With DFT-PBEsol, we obtain for the band of the symmetric C-H stretch of CH2 bonded to C and Si (one mode per cell) at the reacting site after the step O-H* + Si(nPr)Cl3 → O-Si(nPr)Cl2* + HCl on α-cristobalite SiO2(101) surface with 4.9 single silanol groups per nm² (in-plane cell area of 1.6 nm²) (remark: the product may have lower forms) a ⟨d⟩ of the stretching bonds of 1.108 angstrom.